First-principles data

Compound & Space group & Theory & Remark & Result \\
\hline
Ga$_5$PtSc$_3$ & P$\bar{6}$2m & DFT (r2SCAN) & metallic, and in good metals electrons carry most of the heat & electronic thermal conductivity by Wiedemann Franz at 300 K 26 W/(m K); bulk over shear modulus 1.50; longitudinal sound speed 5.38 km/s; transverse sound speed 3.19 km/s; mean sound speed 3.54 km/s; Debye temperature 406 K; minimum lattice thermal conductivity 0.97 W/(m K) \\
CuGa$_2$Rh & Cmme & DFT (r2SCAN) & metallic, and in good metals electrons carry most of the heat & electronic thermal conductivity by Wiedemann Franz at 300 K (PBEsol) 27 W/(m K); bulk over shear modulus 2.08; longitudinal sound speed 5.40 km/s; transverse sound speed 2.92 km/s; mean sound speed 3.26 km/s; Debye temperature 409 K; minimum lattice thermal conductivity 1.1 W/(m K) \\
CSc$_4$Se$_3$ & Cmmm & DFT (r2SCAN) & metallic, and in good metals electrons carry most of the heat & electronic thermal conductivity by Wiedemann Franz at 300 K 18 W/(m K); bulk over shear modulus 1.47; longitudinal sound speed 6.27 km/s; transverse sound speed 3.74 km/s; mean sound speed 4.14 km/s; Debye temperature 467 K; minimum lattice thermal conductivity 1.1 W/(m K) \\
Al$_2$GaY & P4/mmm & DFT (r2SCAN) & metallic, and in good metals electrons carry most of the heat & electronic thermal conductivity by Wiedemann Franz at 300 K (PBEsol) 64 W/(m K); bulk over shear modulus 1.29; longitudinal sound speed 5.82 km/s; transverse sound speed 3.59 km/s; mean sound speed 3.96 km/s; Debye temperature 442 K; minimum lattice thermal conductivity 1.0 W/(m K) \\
Nb$_2$SnTa & P4$_2$/mmc & DFT (r2SCAN) & metallic, and in good metals electrons carry most of the heat & electronic thermal conductivity by Wiedemann Franz at 300 K 5.7 W/(m K); bulk over shear modulus 3.69; longitudinal sound speed 4.74 km/s; transverse sound speed 2.11 km/s; mean sound speed 2.38 km/s; Debye temperature 268 K; minimum lattice thermal conductivity 0.71 W/(m K) \\
Mg2HfZrRh4 & P4/mmm & DFT (r2SCAN) & metallic, and in good metals electrons carry most of the heat & electronic thermal conductivity by Wiedemann Franz at 300 K 60 W/(m K); bulk over shear modulus 2.24; longitudinal sound speed 5.31 km/s; transverse sound speed 2.81 km/s; mean sound speed 3.14 km/s; Debye temperature 371 K; minimum lattice thermal conductivity 0.96 W/(m K) \\
V5SiB2 & I4/mcm & DFT (r2SCAN) & metallic, and in good metals electrons carry most of the heat & electronic thermal conductivity by Wiedemann Franz at 300 K 32 W/(m K); bulk over shear modulus 1.29; longitudinal sound speed 9.24 km/s; transverse sound speed 5.71 km/s; mean sound speed 6.30 km/s; Debye temperature 841 K; minimum lattice thermal conductivity 2.3 W/(m K) \\
Al$_3$GaNi$_4$ & P4/mmm & DFT (r2SCAN) & metallic, and in good metals electrons carry most of the heat & electronic thermal conductivity by Wiedemann Franz at 300 K 110 W/(m K); bulk over shear modulus 2.36; longitudinal sound speed 6.41 km/s; transverse sound speed 3.33 km/s; mean sound speed 3.73 km/s; Debye temperature 488 K; minimum lattice thermal conductivity 1.4 W/(m K) \\
AuHf & P4/nmm & DFT (r2SCAN) & metallic, and in good metals electrons carry most of the heat & electronic thermal conductivity by Wiedemann Franz at 300 K 46 W/(m K); bulk over shear modulus 2.28; longitudinal sound speed 3.87 km/s; transverse sound speed 2.03 km/s; mean sound speed 2.28 km/s; Debye temperature 253 K; minimum lattice thermal conductivity 0.61 W/(m K) \\
InNi$_2$Sc$_2$ & P4/mbm & DFT (r2SCAN) & metallic, and in good metals electrons carry most of the heat & electronic thermal conductivity by Wiedemann Franz at 300 K 24 W/(m K); bulk over shear modulus 2.32; longitudinal sound speed 5.16 km/s; transverse sound speed 2.70 km/s; mean sound speed 3.02 km/s; Debye temperature 350 K; minimum lattice thermal conductivity 0.89 W/(m K) \\
NdNiP & P6$_3$/mmc & DFT (r2SCAN) & metallic, and in good metals electrons carry most of the heat & electronic thermal conductivity by Wiedemann Franz at 300 K 15 W/(m K); bulk over shear modulus 2.11; longitudinal sound speed 5.31 km/s; transverse sound speed 2.86 km/s; mean sound speed 3.19 km/s; Debye temperature 361 K; minimum lattice thermal conductivity 0.88 W/(m K) \\
B$_2$Co$_2$Nb & I4/mmm & DFT (r2SCAN) & metallic, and in good metals electrons carry most of the heat & electronic thermal conductivity by Wiedemann Franz at 300 K 55 W/(m K); bulk over shear modulus 1.55; longitudinal sound speed 8.31 km/s; transverse sound speed 4.89 km/s; mean sound speed 5.42 km/s; Debye temperature 760 K; minimum lattice thermal conductivity 2.2 W/(m K) \\
LaCoGa3 & I4mm & DFT (r2SCAN) & metallic, and in good metals electrons carry most of the heat & electronic thermal conductivity by Wiedemann Franz at 300 K 15 W/(m K); bulk over shear modulus 1.76; longitudinal sound speed 4.58 km/s; transverse sound speed 2.60 km/s; mean sound speed 2.89 km/s; Debye temperature 323 K; minimum lattice thermal conductivity 0.77 W/(m K) \\
AlHf4N3 & P63/mmc & DFT (r2SCAN) & metallic, and in good metals electrons carry most of the heat & electronic thermal conductivity by Wiedemann Franz at 300 K 15 W/(m K); bulk over shear modulus 1.52; longitudinal sound speed 5.68 km/s; transverse sound speed 3.37 km/s; mean sound speed 3.73 km/s; Debye temperature 465 K; minimum lattice thermal conductivity 1.2 W/(m K) \\
EuCuSb & P63/mmc & DFT (r2SCAN) & metallic, and in good metals electrons carry most of the heat & electronic thermal conductivity by Wiedemann Franz at 300 K (PBEsol) 22 W/(m K); bulk over shear modulus 1.50; longitudinal sound speed 3.74 km/s; transverse sound speed 2.22 km/s; mean sound speed 2.46 km/s; Debye temperature 252 K; minimum lattice thermal conductivity 0.54 W/(m K) \\
CaCuY$_2$ & P4/mmm & DFT (r2SCAN) & metallic, and in good metals electrons carry most of the heat & electronic thermal conductivity by Wiedemann Franz at 300 K 15 W/(m K); bulk over shear modulus 1.86; longitudinal sound speed 4.23 km/s; transverse sound speed 2.37 km/s; mean sound speed 2.64 km/s; Debye temperature 255 K; minimum lattice thermal conductivity 0.53 W/(m K) \\